First-principles data

Crystal & Symmetry & Functional & Density ρ [g/cm³] & Formation energy ΔE$_{cp}$ relative to the most competing phases [meV atom⁻¹] & Cohesive energy E$_{c}$ [eV atom⁻¹] & DOS(E$_{F}$) [per eV per atom] \\
\hline
Mo1 N16 Pt7 & No. 148 & DFT (r2SCAN) & 12.26 & 453 & 4.71 & 0.19 \\